DFT results

When a surface Co atom (bonded to 9 Co, and to Pt of the adsorbate; 0.1 Å below the adsorbate-free surface's top heavy atom) beside reacted Pt(MeCp)Me3 (split into C7H10Pt (on Co) and 2 × CH3 (on Co)) on clean (0001) surface of cobalt (adsorption density 1.19 nm⁻²) is calculated with RPBE ΔSCF on r2SCAN+rVV10 geometries (remark: its lab check passed, but had no case like this; other products may be lower; about the mean of a spin-split line), the core-level Co 2p3/2 binding-energy shift (relative to the substrate's own line) is 0.01 eV.